r2SCAN meta-GGA run on tetragonal Sc4Sn2C (space group No. 139) finished: bulk modulus = 84 GPa
r2SCAN meta-GGA run on hexagonal TmPtSn (space group No. 189) finished: bulk modulus = 125 GPa
r2SCAN meta-GGA run on orthorhombic BaMg4Ga2 (space group No. 65) finished: bulk modulus = 40 GPa
r2SCAN meta-GGA run on monoclinic Ba2Mg5Zn4 (space group No. 12) finished: bulk modulus = 31 GPa
r2SCAN meta-GGA run on monoclinic Ta2NbW2Mo4 (space group No. 12) finished: bulk modulus = 257 GPa
r2SCAN meta-GGA run on tetragonal CaMgSn6 (space group No. 123) finished: bulk modulus = 50 GPa
r2SCAN meta-GGA run on tetragonal TaRhIrAl (space group No. 119) finished: bulk modulus = 257 GPa
r2SCAN meta-GGA run on orthorhombic HoRu2SiC (space group No. 63) finished: bulk modulus = 199 GPa
r2SCAN meta-GGA run on IrGa2Sn (space group Cmcm) finished: bulk modulus = 126 GPa
r2SCAN meta-GGA run on tetragonal FeNi6Cu (space group No. 123) finished: bulk modulus = 209 GPa
r2SCAN+U run on cubic Be3Mn4Ge3O12S (space group No. 218) finished: bulk modulus = 111 GPa
r2SCAN meta-GGA run on orthorhombic Mn2Ru3Al (space group No. 65) finished: bulk modulus = 212 GPa